DFT results

initially bare Mo(110), then modified (added H: 3.6 per nm²), recoil ejection of H from the surface, kick along the outward normal to the H atom, which has 3 H-Mo bonds to the surface and is outermost, 0.84 nm² cell at 0 K by r²SCAN molecular dynamics (remark: this method missed its lab check on differences between elements' cohesive energies) -> threshold recoil energy 3.22 eV, threshold recoil energy divided by the unrelaxed removal energy 1.01
reaction Ti(CH3CH(CH3)O)4* → Ti(CH3CH(CH3)O)3* + CH3CH(CH3)O* on Si-terminated C54-TiSi2(111) precovered with 7.7 CH3 per nm², 1.82 nm² surface supercell by rev-vdW-DF2 (remark: this method missed its lab check on clean surfaces' barriers; the surface itself rearranges; the layer rearranges into a higher form than its reference, and a lower one may exist; a lower path, on which other bonds change too, may exist) -> apparent activation energy relative to the gas-phase reactant 1.99 eV
clean monoclinic ZrO2(001) surface, Cl atom (bonded to Zr of the surface) of reacted MoO2Cl2 (split into ClMoO2 (on O and Zr) and Cl (on Zr)), at a coverage of 0.93/nm² by r²SCAN ΔSCF on r²SCAN+rVV10 geometries (remark: its lab check passed, but had no case like this; the surface is metastable, as it has a lower form; other products may be lower) -> E_B(Cl 2p3/2) (adsorbate-free surface E_vac = 0, calibrated to one experimental line) 203.22 eV
reaction Ru(Me-amd)(CO)2* → Ru(Me-amd)(CO)* + CO* on Al/Ru-terminated RuAl(110), Me-amd: N,N'-dimethylacetamidinate by harmonic transition-state theory on RPBE//rev-vdW-DF2 (remark: an earlier saddle may be higher) -> log10(k_f/s⁻¹) at 200 °C 6.6, log10(k_f/s⁻¹) at 300 °C 7.5, log10(k_f/s⁻¹) at 400 °C 8.2, log10 of the reverse rate constant in s⁻¹ at 300 °C, per site at unit coverages 5.7
bare Co(0001) slab, O atom (in CO; bonded to C) of the adsorbed product of the step Mo(CO)6 → Mo(CO)5* + CO*, at a coverage of 1.19/nm² by RPBE ΔSCF on r²SCAN+rVV10 geometries (remark: not checked against measurements; the product may have lower forms) -> O 1s XPS chemical shift (work function of the adsorbate-free surface added) from O bound to C in gas-phase molybdenum hexacarbonyl -4.12 eV
diamond-cubic Ge (#227), C_Ge-N_Ge, at the measured lattice, charge 0, spin 1/2, about C3v symmetry, nucleus: C with 3 Ge at 1.99 Å, part of the defect and with the most spin by r²SCAN on HSE06 geometries -> Voronoi atomic spin population ρ 0.627 electrons
vacant O site near the boundary between Al2SiO5 and GaN(0001), 3.0 Å into a-Al2SiO5 from interface 1, Ga-face GaN(0001)/a-Al2SiO5, site bonded to 1 Al and 1 Si by HISS (remark: one site in one model; includes a wider rearrangement of the stack; not converged with the cell's size; a lower structure may be missing; the same calculation in HSE06 missed its lab check) -> ε(+2/0) − E_VBM, GaN 2.63 eV
adsorbate-free Ag(111) surface, ordered monolayer of the carboxylic acid C3H6O2 (R-COOH → RCOO* + ½ H2, R = ethyl), grafting density 5.56 molecules/nm², 2 per simulation cell by BEEF-vdW on rev-vdW-DF2 geometries (remark: this kind of calculation missed its lab check; such changes were mostly too negative) -> coating-induced work function change -0.01 eV
AlCl3/Ni2Al3(10-11) (Al-terminated) by rev-vdW-DF2 -> nearest-neighbor distance from adsorbate Al to surface Al 2.52 angstrom, d_min(Cl–Al), adsorbate Cl to surface Al 2.38 angstrom, longest Al–Cl bond in the adsorbed species 2.35 angstrom
RuSi (Pm-3m), Ga migration by the interstitial mechanism by optB86b-vdW on r²SCAN geometries (remark: not checked against measurements; sensitive to the numerical settings) -> migration barrier in all three dimensions 1.18 eV, formation energy of the highest transition state for Ga migration, referenced to bulk Ga 7.40 eV, diffusion barrier between interstitial sites, excluding paths that rest on a host atom's site 1.26 eV
Ru(0001), with a quarter layer of O in hcp hollows (2×2), Cl atom (bonded to 3 Ru of the surface; one of 2 alike) of reacted SiMeCl3 (split into CH3ClSi (on O and Ru) and 2 × Cl (on Ru)), coverage 0.99 per nm² by r²SCAN on r²SCAN+rVV10 geometries (remark: other products may be lower) -> Bader effective charge of chlorine in the ground state -0.43 e, Bader charge of Cl with the core hole (hole charge included) -0.01 e, extra electrons in the adsorbate's Bader volumes with the core hole relative to the ground state (overestimate of charge transfer) 0.63
zinc blende GaAs (#216), Si_As-V_As, charge -1, spin 1/2, about C1 symmetry, nucleus: As with 4 Ga at 2.45 to 2.49 Å, 2.49 Å from the atom with the most spin by HSE06 (remark: this charge is never the stable one) -> C_Q(⁷⁵As) 23.3 MHz, η 0.62, Voronoi atomic spin population ρ 0.059 electrons, atomic s spin population ρ_s (PAW sphere) 0.006 electrons, p-orbital spin population in the atom's PAW sphere 0.023 electrons, integrated d spin density inside the atomic PAW sphere 0.002 electrons